First-principles data

[r2SCAN+rVV10] C8H12ClN3O (P-1, No. 2): mean Bader charge (C) = 0.38 e, mean Bader charge (H) = 0.24 e, mean Bader charge (O) = -1.17 e, mean Bader charge (N) = -1.32 e, mean Bader charge (Cl) = -0.77 e